According to r²SCAN+rVV10, C(110) [Fd-3m] on top of Ba3SiO5(001) [I4/mcm], lattice match 2 has a shortest distance across of 1.29 Å. At the r²SCAN+rVV10 level, Pt(100) [Fm-3m] on top of RuSe2(100) [Pa-3] shows a shortest distance across of 2.31 Å and an interface dipole of 1.08 eV. At the r²SCAN+rVV10 level, La2BiO2(103) [I4/mmm] on top of Rb2Te(110) [Fm-3m] shows a shortest distance across of 2.75 Å and an interface dipole of 0.512 eV. At the r²SCAN+rVV10 level, Im-3m W(111) on Fm-3m BaF2(111) shows a shortest distance across of 2.12 Å and an interface dipole of 2.23 eV. At the r²SCAN+rVV10 level, P63/mmc Ti(10-10) on R-3m Cs2O(0001) shows a shortest distance across of 3.57 Å and an interface dipole of 2.30 eV. According to r²SCAN+rVV10, P-3m1 Sc2C(01-11) on P63mc GaN(10-10) has a shortest distance across of 2.08 Å and an interface dipole of -0.885 eV. At the r²SCAN+rVV10 level, NbAs(103) [I41md] on top of GaP(110) [F-43m], lattice match 2 shows a shortest distance across of 2.35 Å and an interface dipole of 0.292 eV. According to r²SCAN+rVV10, C2/m CuAl(001) on F-43m BeTe(100) has a shortest distance across of 2.25 Å and an interface dipole of -0.872 eV. At the r²SCAN+rVV10 level, Ti3AlC(100) [Pm-3m] on top of MgO(100) [Fm-3m], lattice match 2 shows a shortest distance across of 2.02 Å and an interface dipole of 2.18 eV. At the r²SCAN+rVV10 level, Ho(10-10) [P63/mmc] on top of MgO(100) [Fm-3m], lattice match 2 shows a shortest distance across of 2.27 Å and an interface dipole of 2.05 eV. According to r²SCAN+rVV10, Pt(100) [Fm-3m] on top of NaI(100) [Fm-3m] has a shortest distance across of 2.68 Å and an interface dipole of 2.37 eV. At the r²SCAN+rVV10 level, Ru5Si3(100) [Pbam] on top of MgBr2(0001) [P-3m1] shows a shortest distance across of 2.67 Å and an interface dipole of 1.01 eV.